compound; space group; system; theory; result
Y3Mg3Pd2Pt; P-62m, no. 189; -; DFT-r2SCAN; "hyperbolic window width 0.00 eV; mean imaginary part of the interband dielectric function from 800 to 2500 nm 41"
Pr2Ge2O7; P1, no. 1; -; DFT-r2SCAN; mean atomic volume 14.0 Å3/atom
C12H11NO2S2; P-1, no. 2; -; r²SCAN+rVV10; "average QTAIM atomic volume of C 9.5 Å^3; average QTAIM atomic volume of H 6.3 Å^3; average QTAIM atomic volume of O 14.3 Å^3; average QTAIM atomic volume of N 15.7 Å^3; average QTAIM atomic volume of S 23.0 Å^3"
YScZr2; Amm2; -; DFT-r2SCAN; calculated band gap 0.00 eV
Pd4AgTe; P21/m; -; DFT-r2SCAN; "CIELAB lightness L* 79; CIE a* 3; b* value 2; CIELAB chroma C* 3"
C30H28N2O4; P-1, no. 2; -; r²SCAN+rVV10; energy spacing of the two uppermost valence bands 0.20 eV
CoFeCrO4; P4122; -; DFT-r2SCAN; "⟨μ_spin(Co)⟩ including induced moments 2.81 μB; ⟨μ_spin(Fe)⟩ including induced moments 4.8 μB; ⟨μ_spin(Cr)⟩ including induced moments 2.9 μB"
Y2Sc3Sn2; C2/m, no. 12; -; DFT-r2SCAN; magnetic moment 0.00 μ_B/atom
Mg5VO6; C2/m; -; r²SCAN+U; ⟨μ_spin(V)⟩ including induced moments 3 μB
YHf4S8; R-3m, no. 166; -; DFT-r2SCAN; calculated SOC-corrected band gap 0.00 eV
CeNi2As2; I4/mmm; -; DFT-r2SCAN; "Ce 5d PDOS at E_F (states/eV/Ce atom) 0.30; Ce 4f PDOS at E_F (states/eV/Ce atom) 0.46; Ni 3d PDOS at E_F (states/eV/Ni atom) 0.35; As 4s PDOS at E_F (states/eV/As atom) 0.022; As 4p PDOS at E_F (states/eV/As atom) 0.17"
vanadium(II) selenide (VSe); P63/mmc, no. 194; -; DFT-r2SCAN; "shear elastic modulus 51.6 GPa; Young's modulus (Y) 128 GPa; Poisson ratio (ν) 0.24; ρ 5.86 g cm⁻³; bulk modulus (K) 83.6 GPa; A_U 0.77"
Rb3LaSb2O8; P-3m1, no. 164; -; DFT-r2SCAN; "average QTAIM atomic volume of Rb 26.0 Å^3; average QTAIM atomic volume of La 18.6 Å^3; average QTAIM atomic volume of Sb 13.3 Å^3; average QTAIM atomic volume of O 19.1 Å^3"
BaScPd2; P4/mmm, no. 123; -; DFT-r2SCAN; "mean Bader charge on barium atoms 1.04 e; mean Bader charge on scandium atoms 1.62 e; mean Bader charge on palladium atoms -1.33 e"
PrFe2Si2; I4/mmm, no. 139; -; DFT-r2SCAN; "total magnetization excluding 4f moments 5.11 μB per formula unit; magnetisation excluding the 4f contribution 0.71 T; degree of spin polarisation at the Fermi energy in per cent (4f moments omitted) 6"
Ni8ZnSi2; Immm, no. 71; -; DFT-r2SCAN; DOS at the Fermi level 0.55 per eV per atom
ScRuIrGa; F-43m; 193Ir Mössbauer spectrum; DFT-r2SCAN; "chemical isomer shift of Ir relative to iridium metal -0.18 mm/s; quadrupole splitting ΔE_Q of Ir 0.00 mm/s"
half-Heusler MnPtSn; F-43m, no. 216; -; DFT-r2SCAN; "absorption cross section per particle volume (C_abs/V) for a small sphere immersed in water, 400 to 700 nm 23 μm²/μm³; absorption cross section per particle volume (C_abs/V) for a small sphere immersed in water, 700 to 1350 nm 7.9 μm²/μm³"
NaCuHfTeSe2; Cmcm, no. 63; -; DFT-r2SCAN; "copper 3d occupation number per atom 9.7; copper 3d band centre (filled states only, valence band top at zero) -3.19 eV; hafnium 5d occupation number per atom 2.7; tellurium 5s occupation number per atom 1.8; tellurium 5s band centre (filled states only, valence band top at zero) -12.02 eV; tellurium 5p occupation number per atom 4.7"
LaMg2Zn; Cmcm, no. 63; -; DFT-r2SCAN; ρλ product along the least favorable axis 25.0 ×10⁻¹⁶ Ω m²
Fr2RbScBr6; Fm-3m; -; r²SCAN+rVV10; "energy above the convex hull 24 meV/atom; ρ 4.47 g cm⁻³; DFT+SOC formation energy -2.009 eV atom⁻¹"
Cs2YHg3F12; R-3m, no. 166; -; DFT-r2SCAN; mean atomic volume 22.0 Å3/atom
CeNb2VO8; Cmmm, no. 65; -; r²SCAN+U; "magnetic moment at the Ce site 0.69 μB; magnetic moment at the Nb site 0.10 μB; magnetic moment at the V site 1.50 μB"
chalcopyrite magnesium germanium diarsenide; -; -; DFT-r2SCAN; "bulk/shear modulus ratio 2.03; speed of sound (longitudinal) 4.87 km/s; transverse sound velocity 2.66 km/s; average sound velocity 2.96 km/s; Debye characteristic temperature 303 K; theoretical minimum κ_L 0.67 W m-1 K-1"